| Compound | Space group | Case | Functional | Remark | Result |
|---|---|---|---|---|---|
| amorphous 4:2:3 indium-gallium-zinc oxide | - | O atom (bonded to 1 In and 3 Zn; 3.91 Å from the defect) at an O vacancy (charge +2; the missing O was bonded to 2 In and 2 Zn; nearest metals In at 2.2 Å, Zn at 2.3 Å, Zn at 2.4 Å, In at 2.5 Å and In at 3.4 Å) | r2SCAN | such values missed their lab check; a learned potential made the glass | oxygen-17 quadrupolar coupling C_Q -3.30 MHz; ηQ 0.35 |
| Ti substituting for Si at the coincidence interface of C54 TiSi2(001) with Ta-terminated WC-type TaN(0001) | - | 1 antisite per 1.38 nm², 7:19 surface-cell coincidence, twist 4.2°, TaN strain -1.2% and -1.8%, axes set so that a < b < c | RPBE | the same calculation in r2SCAN missed its lab check; an idealized interface, with no sites tried inside the TaN; the conductor would break within itself first | Rice–Wang cohesion change ΔW_sep per antisite atom on the TaN fracture surface (negative means embrittling, positive means strengthening) 0.49 eV |
| PdNiTe | No. 62 | r²SCAN geometry, b < c < a setting | LAK + Boltzmann transport with a constant mean free path | not checked against measurements | orbital magnetoresistance with the field perpendicular to the current (three-axis average, field × mean free path = 100 T nm) 2.5 %; orbital magnetoresistance with the field perpendicular to the current (three-axis average, field × mean free path = 1000 T nm) 49 %; orbital LMR at B × MFP = 100 T nm (mean of three axes) 1.9 %; orbital LMR at B × MFP = 1000 T nm (mean of three axes) 32 % |
| zinc-blende GaAs | F-43m | interstitial F | r2SCAN | - | nearest-neighbor F-Ga distance (charge state +1) 1.94 Å |
| NbAs | No. 109 | self-supporting film (orientation (100), thickness 0.52 nm), number of atomic layers N = 3 | r2SCAN | magnetic here, unlike the bulk, perhaps spuriously | highest atom-resolved magnetic moment 0.76 μ_B; lowest site magnetic moment (largest moment taken as positive) -0.26 μ_B; sum of local magnetic moments per 12-atom cell 1.13 μ_B |
| single Cu adatom at an Ta-substituted B-type step of Cu(111), with every second edge atom replaced by Ta | - | - | RPBE | the same calculation in r2SCAN+rVV10 missed its lab check on barriers; the adatom is metastable, as it's lower once it enters or rearranges the surface; the added element's arrangement is assumed | terrace hopping barrier, upper terrace 0.036 eV; diffusion barrier for hopping along the lower step edge 0.548 eV; energy barrier for an adatom at the upper step edge to hop down to the lower terrace 0.114 eV; ESB for a descending hop (descent transition state relative to terrace transition state) -0.230 eV; descent saddle-point energy for the exchange mechanism, relative to the upper-edge adsorption site 0.082 eV; Ehrlich–Schwoebel barrier for exchange (step-descent saddle energy minus terrace saddle energy) -0.262 eV |
| K2Mg5Sn3 | I4/mmm | r2SCAN structure | r2SCAN | - | ballistic conductance per unit area across the (001) plane 0.0283 ×10¹⁵ S/m²; ballistic conductance per unit area across the (100) plane 0.133 ×10¹⁵ S/m²; ballistic conductance per unit area across the (110) plane 0.137 ×10¹⁵ S/m²; ballistic conductance per unit area across the (101) plane 0.130 ×10¹⁵ S/m²; ballistic conductance per unit area across the (111) plane 0.135 ×10¹⁵ S/m² |
| an O vacancy near the interface of amorphous SiO2 on amorphous InGaZnO4 | - | 1.3 Å into the amorphous SiO2 from interface 2, total charge +1, reaction: among the atoms of Si-H-Si, a step that breaks In-O, Zn-O, Zn-O, O-Si and Si-H and forms In-O, Zn-O, Si-Si and O-H | HISS | one path at one site in one model; a more direct path may be much lower; an end point may not be fully relaxed; more than one step, with one saddle converged; not checked against measurements | Ea,fwd 3.60 eV |
| MoSi2 | I4/mmm | free-standing 0.78 nm thick (001) film, 6 atomic layers, both faces Si-terminated and cut 1.29 Å above the next Mo layer, with 9.7 H atoms/nm² adsorbed in an ordered layer on the top face, 300 K, current along [010] | RPBE on rescaled r2SCAN geometries | not checked against measurements; for the clean film: very sensitive to the Fermi level | ballistic conductance normalized to the clean-film value in the same crystallographic direction 2.04 |
| Si(100)-(2×1):Cl with one Cl on each dimer atom | - | etch step (*Ge)2SiCl2 + Cl(g) → (*Ge)SiCl3 + *Ge• (Cl• breaking the Si-Ge back bond, from the Si side; once the site has reacted with 1 Cl2; Ge in place of two of the site's Si neighbours), periodic surface cell, 1.18 nm² in area | r2SCAN+rVV10 | includes the strain of a crowded layer; the path was followed in a higher electronic state; without the halogen atom's spin-orbit coupling | zero-point energy correction to the reaction energy, from separated reactants to product 0.05 eV |
| baddeleyite (ZrO2) | - | In incorporated on the Zr sublattice, M_tot = 1 μ_B at q = 0, M_tot = 0 μ_B at q = -1 | DD-r2SCAN | the same atoms are lower as another defect; the host also self-traps holes; from an extrapolated curve; such barriers missed their lab check, and real ones can be far lower | classical thermal barrier for hole capture from the 1D configuration-coordinate model, starting charge state -1 0.00 eV; Marcus barrier height for hole trapping at the defect with charge -1 0.02 eV |
| MgCl2 bulk phase | R-3m | etch reaction MgCl2(s) + THF(g) → MgCl2(THF)(g) | HSE06-D3(BJ)//r2SCAN+rVV10 | only r2SCAN+rVV10 has a lab check's verdict | overall reaction energy per removed atom 1.47 eV |
| OH-terminated amorphous TiO2 (4.1 OH nm⁻²) | - | reaction O-H* + Ru(EtCp)2 → O-Ru(EtCp)* + EtCpH (Ru(EtCp)2 = bis(ethylcyclopentadienyl)ruthenium) at a full inhibitor layer of bis(dimethylamino)dimethylsilane (bound by SiMe2(NMe2)2 + H* → SiC4H12N* + C2H7N; 2.0 per nm²), less one molecule per cell,, 1.46 nm² surface unit cell, gas-phase pressure of 10 Pa | transition-state theory on rev-vdW-DF2//r2SCAN+rVV10 | not checked against measurements; from a constrained structure, not a true saddle; one patch of a glass that a learned potential made; with estimated vibrations | log10 of the site-normalised net rate (s⁻¹) at 150 °C, parallel reactions not considered -15.2; log10 of the site-normalised net rate (s⁻¹) at 250 °C, parallel reactions not considered -11.6; log10 of the site-normalised net rate (s⁻¹) at 350 °C, parallel reactions not considered -9.2 |
| Si36F8O68 model of FSG (SiOF) containing 7 atom % F | - | one HCl molecule, lowest-energy site in one cell, centered 2.9 Å from the nearest atom of the pristine glass, shortest contact H–F 2.32 Å | PBE0-D3(BJ) on r2SCAN+rVV10 geometries | not checked against measurements; the glass is a bond-switching model | incorporation energy relative to the isolated gas species (negative if bound) -0.38 eV |
| cleavage of hydrogen from surface-bound AlH2, with AlH and H both staying adsorbed, on θ-CuAl2(001) terminated by aluminum | - | - | rev-vdW-DF2 | the saddle is mainly another motion than the bond's breaking | Al-H bond length in the transition state (breaking bond) 2.90 Å; transition-state imaginary-mode wavenumber with immobile slab atoms, sign dropped 155 cm-1; Q_ads^TS (Bader, net) -1.07 e; zero-point energy correction to the forward activation energy -0.07 eV |
| the gas-phase ligand exchange Rh(CH2CHCHCH2)Cp + AlCl3 → Rh(CH2CHCHCH2)Cl + AlCpCl2 | - | - | r2SCAN-D4//ωB97X-D3(BJ) | not checked against measurements | enthalpy of the singlet transition state for step 1 of 2 relative to the separated reactants at 298 K -14.6 kJ/mol |